DFT results

Crystal, Symmetry, Method, Remark, Magnetic moment per atom [μB per atom]
LuMnO3, Pnma, DFT-r2SCAN, -, 0.00
rhombohedral NO3ScY2, R3m, DFT-r2SCAN, -, 0.00
trigonal FeO5ScZn2, P-3m1, r2SCAN+U, -, 0.00
Co4Sn5, C2/m, DFT-r2SCAN, the magnetic order is undecided, 0.78